DFT results

wurtzite GaN, Fe atom occupying a Ga lattice site next to a Li interstitial defect (Fe_Ga–Liᵢ), charge 0, spin 2, about Cs symmetry, nucleus: Ga with 4 N at 1.92 to 1.95 Å, 3.01 Å from the atom with the most spin by HSE06 -> quadrupole coupling eQVzz/h of ⁶⁹Ga -7.03 MHz, field-gradient asymmetry η 0.03, net spin on the atom (in its Voronoi cell) 0.008 electrons, net s spin on the atom (in its PAW sphere) 0.002 electrons, net p spin on the atom (in its PAW sphere) 0.003 electrons, net d spin on the atom (in its PAW sphere) 0.003 electrons